DFT results

1. WC [P-6m2], F trapped at a vacancy of W: PBEsol on rescaled r2SCAN geometries (remark: not checked against measurements) common logarithm of the vacancy content per matrix atom that puts half of the F in F–vacancy complexes at 100 °C -51.6, common logarithm of the vacancy content per matrix atom that puts half of the F in F–vacancy complexes at 400 °C -29.1, common logarithm of the vacancy content per matrix atom that puts half of the F in F–vacancy complexes at 800 °C -18.6
2. MoP [P-6m2], F trapped at a vacancy of P: r2SCAN+rVV10 on rescaled r2SCAN geometries (remark: not checked against measurements) common logarithm of the vacancy content per matrix atom that puts half of the F in F–vacancy complexes at 100 °C -39.8, common logarithm of the vacancy content per matrix atom that puts half of the F in F–vacancy complexes at 400 °C -22.6, common logarithm of the vacancy content per matrix atom that puts half of the F in F–vacancy complexes at 800 °C -14.7
3. V2N [#162], fluorine trapped by the vanadium vacancy: r2SCAN+rVV10 on rescaled r2SCAN geometries (remark: not checked against measurements) common logarithm of the vacancy content per matrix atom that puts half of the F in F–vacancy complexes at 100 °C -27.0, common logarithm of the vacancy content per matrix atom that puts half of the F in F–vacancy complexes at 400 °C -15.3, common logarithm of the vacancy content per matrix atom that puts half of the F in F–vacancy complexes at 800 °C -9.9
4. Hf [#194], vacancy-trapped fluorine: DFT (r2SCAN) (remark: not checked against measurements) common logarithm of the vacancy content per matrix atom that puts half of the F in F–vacancy complexes at 100 °C -10.8, common logarithm of the vacancy content per matrix atom that puts half of the F in F–vacancy complexes at 400 °C -6.4, common logarithm of the vacancy content per matrix atom that puts half of the F in F–vacancy complexes at 800 °C -4.3
5. ZrC [Fm-3m], F trapped at a vacancy of C: r2SCAN+rVV10 on rescaled r2SCAN geometries (remark: not checked against measurements) common logarithm of the vacancy content per matrix atom that puts half of the F in F–vacancy complexes at 100 °C -57.7, common logarithm of the vacancy content per matrix atom that puts half of the F in F–vacancy complexes at 400 °C -31.6, common logarithm of the vacancy content per matrix atom that puts half of the F in F–vacancy complexes at 800 °C -19.4